Computed values

1. MoO(CH₃)Cl₂* + H* -> MoOCl₂* + CH₄* on Mo (110): rev-vdW-DF2 (remark: this method puts whole depositions too far uphill; a bond is so stretched that an adsorbate may be little more than its pieces) energy change of the surface reaction, each species adsorbed on its own 0.41 eV
2. H-containing amorphous SiBCN (8 at.% H, simulated as Si₂₈B₂₄N₅₄C₈H₁₀), reaction B-N + HF → B-F + H-N of one molecule with one B-N bond, at one 1.45 Å bond picked for a low transition state and for a low product, with the attacked B bonded to 3 N, and the leaving N to 1 H and 2 B at angles of 104° and 118° to the bond: PBE0-D3(BJ) on r2SCAN+rVV10 geometries (remark: the same calculation in r2SCAN+rVV10 missed its lab check on reaction energies; the glass is a bond-switching model; this glass's gap and easiest reactions may be those of defects; the attacked bond doesn't fully break) ΔE_rxn (vs. free molecule + empty glass, negative = favourable) -2.69 eV
3. NH₂N* decomposition to NH₂* + N* on the mixed N–Ti termination of TiN(100): rev-vdW-DF2 (remark: not checked against measurements) energy change of the surface reaction, each species adsorbed on its own -0.37 eV
4. m-ZrO₂(1̄11) hydroxylated with 4.5 bridging OH nm⁻², reaction [C4H9S]* + Ru(EtCp)2 → EtCp* + [C4H9S]Ru(EtCp)* (Ru(EtCp)2 = bis(ethylcyclopentadienyl)ruthenium) at a full inhibitor layer of butanethiol (bound by BuSH + OH* → C4H9S* + H2O; 3.0 per nm²), less one molecule per cell,, 1.33 nm² supercell: rev-vdW-DF2//r2SCAN+rVV10 (remark: not checked against measurements) E(adsorbed products) − E(separated reactants) 0.77 eV
5. Si(100)-(2×1) passivated with one H per dimer atom (two per dimer), etch step (*Ge)2(*GeH)SiH + H2O2(g) → (*Ge)2SiH(OH) + *GeH(OH) (H2O2 breaking the Si-Ge dimer bond; Ge in place of three of the site's Si neighbours), 1.18 nm² surface cell: HSE06-D3(BJ)//r2SCAN+rVV10 (remark: not checked against measurements) ΔE from the separated reactants to the product -4.50 eV
6. clean (110) surface of tungsten, reaction [C4H7O]* + Mo(CO)6 → [C4H7O]Mo(CO)5* + CO at a full inhibitor layer of butanal (bound by butanal → C4H7O* + ½ H2; 4.0 per nm²), 1.48 nm² supercell: r2SCAN+rVV10 (remark: not checked against measurements) E(adsorbed products) − E(separated reactants) 1.35 eV
7. clean rhodium (111) surface, reaction GaMe3 → GaMe2* + Me* (dissociative adsorption), 0.99 nm² surface cell: RPBE//r2SCAN+rVV10 (remark: not checked against measurements; its electronic state is in doubt; other bonds change too; r2SCAN+rVV10's magnetism here may be an artefact) ΔE_rxn from the separated reactants to the product -0.76 eV
8. amorphous MoO₃ with 4.1 OH/nm² (model of the native oxide on Mo), reaction aniline → C6H7N(H)* (in which the surface's O-H bond parts, with what it took from the surface in brackets), 1.46 nm² supercell: ωB97M-V//r2SCAN+rVV10 (remark: not checked against measurements; one patch of a glass that a learned potential made) E(adsorbed products) − E(separated reactants) -0.95 eV
9. dissociation of adsorbed SiFI₂ into SiFI* and I* on Si-terminated C54 TiSi₂(111): rev-vdW-DF2 (remark: not checked against measurements) energy change of the surface reaction, each species adsorbed on its own -0.12 eV
10. reaction Ru(cod)(CO)2* → Ru(CO)2* + cod* on Ru(0001), cod: 1,5-cyclooctadiene: RPBE//rev-vdW-DF2 (remark: this method puts whole depositions too far uphill) energy change of the surface reaction, each species adsorbed on its own 0.77 eV
11. amorphous Al2O3 with 7.2 OH per nm², reaction [C2H5O]* + MoOCl4 → Cl* + [C2H5O]MoOCl3 at a full inhibitor layer of ethanol (bound by EtOH + OH* → C2H5O* + H2O; 5.4 per nm²), less one molecule per cell,, 1.11 nm² cell: rev-vdW-DF2//r2SCAN+rVV10 (remark: not checked against measurements; in the adsorbed product the ligand only bridges to the surface; one patch of a glass that a learned potential made; the slab has a lower form) E(adsorbed products) − E(separated reactants) -0.44 eV
12. cyclo[CCCH₂CCHCHCHCH]* → CH₂CCHCHCHCHCC* on Si-terminated PtSi(011) (b < a < c): rev-vdW-DF2 (remark: not checked against measurements) energy change of the surface reaction, each species adsorbed on its own -0.33 eV
13. elementary step SiF₃CH₃* + * → CH₃* + SiF₃* on Si-terminated Mo₃Si(110): RPBE//rev-vdW-DF2 (remark: not checked against measurements) energy change of the surface reaction, each species adsorbed on its own -0.08 eV
14. borophosphosilicate glass with a 3:2:14 molar ratio of boron to phosphorus to silicon (model composition Si₂₈B₆P₄O₇₅), reaction P-O + NH3 → P-NH2 + H-O of one molecule with one P-O bond, avg. over 3 typical bond sites: r2SCAN on r2SCAN+rVV10 geometries (remark: the same calculation in r2SCAN+rVV10 missed its lab check on reaction energies; the glass is a bond-switching model) ΔE_rxn (vs. free molecule + empty glass, negative = favourable) 0.26 eV
15. the reaction CNH* → NH* + C* on Si-terminated TaSi2(10-12): r2SCAN+rVV10//rev-vdW-DF2 (remark: not checked against measurements; the surface itself rearranges) energy change of the surface reaction, each species adsorbed on its own -0.52 eV
16. the reaction MoO2NCl* → MoO2Cl* + N* on Mo/N-terminated β-Mo2N(001): r2SCAN+rVV10//rev-vdW-DF2 (remark: this method puts whole depositions too far uphill) energy change of the surface reaction, each species adsorbed on its own -0.14 eV
17. methylated a-SiO₂ (SiOCH model) with 2.8 Si-CH₃ and 1.4 OH per nm², reaction O-H* + Ru(tmm)(CO)3 → O-Ru(CO)3(tmm·H)* (Ru(tmm)(CO)3 = tricarbonyl(trimethylenemethane)ruthenium) at a full inhibitor layer of butyltrihydroxysilane (bound by Si(nBu)(OH)3 → SiC4H11O3* + H*; 2.8 per nm²), less one molecule per cell,, 1.45 nm² supercell: HSE06-D3(BJ)//r2SCAN+rVV10 (remark: not checked against measurements; a surface atom is drawn up, over an unknown barrier; one patch of a glass that a learned potential made; the slab may have a lower form) E(adsorbed products) − E(separated reactants) -0.16 eV
18. AlClI₂(ads) → AlI₂(ads) + Cl(ads) on NiAl(110) with mixed Al/Ni termination: rev-vdW-DF2 (remark: this method puts whole depositions too far uphill; a pose with a barely broken bond is lower) energy change of the surface reaction, each species adsorbed on its own 0.27 eV
19. reaction SiI* + H* → HI* + Si* on Si-terminated TiSi(210) (axes b < c < a): RPBE//rev-vdW-DF2 (remark: not checked against measurements) energy change of the surface reaction, each species adsorbed on its own 0.76 eV
20. reaction Ir(hfac)* + O* → Ir* + CF3C(O)2CHC(CF3)O* on Ir(211), hfac: hexafluoroacetylacetonate: r2SCAN+rVV10//rev-vdW-DF2 (remark: this method puts whole depositions too far uphill) energy change of the surface reaction, each species adsorbed on its own 1.14 eV
21. clean Si(001)-(2×1) surface with Ge as the topmost atomic layer, reaction Ga (adatom) + Ge (top layer) → Ga (top layer) + Ge (adatom) (an adatom's exchange into the top layer), 2.36 nm² surface cell: rev-vdW-DF2//r2SCAN+rVV10 (remark: not checked against measurements) reaction energy, E(products) − E(reactants) 0.39 eV
22. organosilicate glass (SiCOH) with CH3/Si = 1/3 (Si₃₀C₁₀O₅₅H₃₀ model), reaction Si-CH3 + HF → Si-F + CH4 of one molecule with one Si-CH3 bond, attack on Si bonded to 3 O and 1 C, cleaving one 1.83 Å bond to C that carries 3 H and 1 Si, at 110°, 111° and 112° to that bond, site chosen for low product energy: rev-vdW-DF2 on r2SCAN+rVV10 geometries (remark: the same calculation in r2SCAN+rVV10 missed its lab check on reaction energies; the glass is a bond-switching model) energy change on reaction (starting from the free gas and the empty glass, by-product lost to the gas phase, negative if energetically favoured) -1.50 eV
23. bimolecular surface step from Al(N(CH₃)₂)3* + RuF₅* to Al(N(CH₃)₂)3F* + RuF₄* on RuAl(100) terminated by Al atoms: optB88-vdW//rev-vdW-DF2 (remark: this method puts whole depositions too far uphill) energy change of the surface reaction, each species adsorbed on its own -2.11 eV
24. Me-amd loss from adsorbed Al(Me-amd)(C₂H₅)₂, giving Al(C₂H₅)₂* + Me-amd*, on Al/Co-terminated CoAl(110), Me-amd: N,N'-dimethylacetamidinate: rev-vdW-DF2 (remark: this method puts whole depositions too far uphill) energy change of the surface reaction, each species adsorbed on its own -0.21 eV
25. a-HfO₂ with an OH site density of 6.7 sites/nm², reaction [C6H6N]* + Hf(OtBu)4 → OtBu* + [C6H6N]Hf(OtBu)3 (Hf(OtBu)4 = tetrakis(tert-butoxo)hafnium) at a full inhibitor layer of aniline (bound by aniline + OH* → C6H6N* + H2O; 4.2 per nm²), less one molecule per cell,, 1.19 nm² supercell: optB88-vdW//r2SCAN+rVV10 (remark: not checked against measurements; one patch of a glass that a learned potential made) E(adsorbed products) − E(separated reactants) 0.24 eV, ΔEr for non-interacting reactants going to non-interacting products 0.15 eV
26. the reaction CH* → C* + H* on Al/Rh-terminated RhAl(110): rev-vdW-DF2 (remark: not checked against measurements) energy change of the surface reaction, each species adsorbed on its own 0.58 eV
27. CHCHCCH(a) → CHCHC(a) + CH(a), θ-CuAl₂(001), Al termination: rev-vdW-DF2 (remark: not checked against measurements) energy change of the surface reaction, each species adsorbed on its own -0.38 eV
28. amorphous H₁₂Si₁₀₈ (a-Si:H, 10 at.% H), reaction Si-H + H2 → Si-H + H2 of one molecule with one Si-H bond, at one 1.5 Å bond picked for a low transition state, with the attacked Si bonded to 1 H and 3 Si, and the leaving H to 1 Si: r2SCAN+rVV10 (remark: this method missed its lab check on reaction energies; a learned potential made the glass; some cells of the glass have a lower form; an exchange, so it measures only a rearrangement of the glass) energy change on reaction (starting from the free gas and the empty glass, by-product lost to the gas phase, negative if energetically favoured) 0.00 eV
29. decomposition of adsorbed Al(CH₃CH(CH₂)CH₃)Cl to surface-bound Al(CH₃CH(CH₂)CH₃) and an adsorbed chlorine atom on the Al/Ir-terminated (110) surface of IrAl: rev-vdW-DF2 (remark: this method puts whole depositions too far uphill) energy change of the surface reaction, each species adsorbed on its own 0.13 eV
30. reaction Rh(cyclo[CCHCHCHCH])(C2H4)2* → Rh(C2H4)2* + cyclo[CCHCHCHCH]* on Si-terminated MnP-type RhSi(011) (axes b < a < c): RPBE//rev-vdW-DF2 (remark: this method puts whole depositions too far uphill) energy change of the surface reaction, each species adsorbed on its own -0.58 eV
31. cyclo[C(O)CH₂CHCHCHCHCH₂CH](ads) + O(ads) → cyclo[C(O)CH₂CHCHCHCHCHCH](ads) + OH(ads) on Cu(111): optB88-vdW//rev-vdW-DF2 (remark: not checked against measurements) energy change of the surface reaction, each species adsorbed on its own -0.47 eV
32. amorphous Si3N4 with 4.3 NH2 and 4.3 NH per nm², reaction [C2H3O2]* + Hf(OtBu)4 → OtBu* + [C2H3O2]Hf(OtBu)3 (Hf(OtBu)4 = tetrakis(tert-butoxo)hafnium) at a full inhibitor layer of acetic acid (bound by AcOH + NH2* → C2H3O2* + NH3; 4.3 per nm²), 1.16 nm² cell: optB88-vdW//r2SCAN+rVV10 (remark: not checked against measurements; its edge-sharing tetrahedra may be unusually reactive; one patch of a glass that a learned potential made; the slab has a lower form) E(adsorbed products) − E(separated reactants) -0.98 eV, ΔEr for non-interacting reactants going to non-interacting products -0.05 eV